Calculated properties

[rev-vdW-DF2] hydroxylated α-cristobalite SiO2(101) (single silanols, 4.9 OH/nm²), band of the Si-O stretch of OH bonded to Si (one mode per cell) at the reacting site after the step O-HfCl3* + H2S → O-HfCl2(SH)* + HCl (earlier: HfCl4 binds at O-H and loses Cl as HCl), 1.6 nm² cell (remark: not checked against measurements; the product may have lower forms): out-of-plane IR intensity per cell = 45 km/mol
[DD-PBE0 on HSE06 geometries] baddeleyite-type HfO2, Zr–Cu defect pair (Zr_Hf–Cu_i), charge +2, spin 1/2, about C1 symmetry, nucleus: Zr with 7 O at 2.04 to 2.26 Å, part of the defect, 3.8 Å from the atom with the most spin: spin density integrated over the atom's Voronoi cell = 0.003 electrons
[r2SCAN+rVV10] (0001) surface of α-Al2O3, hydroxylated with 15.3 bridging OH per nm², reaction O-H* + Sn(iPr)(NMe2)3 → O-Sn(iPr)(NMe2)2* + HNMe2 (first ligand exchange), 1.37 nm² cell (remark: this method missed its lab check on barriers; the saddle may be that of another motion): activation energy E_a measured from the adsorbed state = 0.71 eV, energy of the activated complex with the isolated reactants taken as zero = -0.60 eV, E(TS) − E(adsorbed products) = 0.08 eV
[harmonic transition-state theory on RPBE//rev-vdW-DF2] reaction Ru(dmpd)2* → Ru(dmpd)* + dmpd* on Ru(0001), dmpd: 2,4-dimethylpentadienyl (remark: the path may rise further; only an estimate, as no saddle converged; the reactant is unbound in this method, so this means little): log10 k_f(200 °C) in s⁻¹ = 9.2, log10 k_f(300 °C) in s⁻¹ = 9.7, log10 k_f(400 °C) in s⁻¹ = 10.1
[PBEsol on HSE06 geometries] wurtzite AlN (P63mc, no. 186), Mg–Y defect pair (Mg_Al–Y_Al), charge 0, spin 1/2, about Cs symmetry, nucleus: Al with 4 N at 1.85 to 1.88 Å, 1.87 Å from the atom with the most spin, mean of 2 alike (remark: the isotropic part lacks core polarization): ²⁷Al Fermi contact coupling A_iso = -17.2 MHz, ²⁷Al dipolar hyperfine coupling b (A_∥ = a_iso + 2b) = 0.44 MHz
[r²SCAN] Si(111), with one H on each top Si atom, then modified (added HCl: 0.9 per nm²), recoil ejection of H from the surface, kick along the outward normal to the H atom, which has 1 H-Si bond to the surface and is outermost, 1.15 nm² cell at 0 K: length of the H-Si bond anchoring it to the surface prior to recoil = 1.50 Å, q_Bader of the kicked H (before the kick) = -0.61 e